Calculated properties

Crystal; Symmetry; Method; Result; experiment
Li2Mn3Si2O8; P1, no. 1; DFT-PBE; "ρ 3.27 g/cc; energy relative to competing phases 43 meV atom⁻¹; cohesive energy E_c 5.36 eV atom⁻¹"; -
Tl2SiCl6; Fm-3m, no. 225; DFT-r2SCAN; "ρ 4.67 g/cc; energy relative to competing phases 49 meV atom⁻¹; cohesive energy E_c 3.12 eV atom⁻¹"; -
NaIrO3; Cmcm, no. 63; DFT-PBE; "ρ 7.50 g/cc; energy relative to competing phases -75 meV atom⁻¹; cohesive energy E_c 4.62 eV atom⁻¹; N(E_F) 0.52 per eV per atom"; -
LiMg2AlF8; Cmm2; DFT-r2SCAN; "ρ 3.16 g/cc; energy relative to competing phases 13 meV atom⁻¹; cohesive energy E_c 5.04 eV atom⁻¹"; -
rambergite (manganese sulfide); -; DFT-r2SCAN; "ρ 3.38 g/cc; energy relative to competing phases -96 meV atom⁻¹; cohesive energy E_c 4.21 eV atom⁻¹"; "density = 3.248 g/cm³ (wurtzite); MnS (Fm-3m): cohesive energy = 773 kJ/mol (heats of formation)"
titanium dibromide; P-3m1, no. 164; r2SCAN+rVV10; "ρ 4.43 g/cc; energy relative to competing phases -37 meV atom⁻¹; cohesive energy E_c 3.99 eV atom⁻¹"; density = 4.66 g/cm³ (CdI2 type, X-ray diffraction)
LiBaMnO3; Immm, no. 71; r2SCAN+U; ρ 4.56 g/cc; -
LaCu2O4; I41/a; DFT-r2SCAN; "ρ 6.51 g/cc; energy relative to competing phases -16 meV atom⁻¹"; -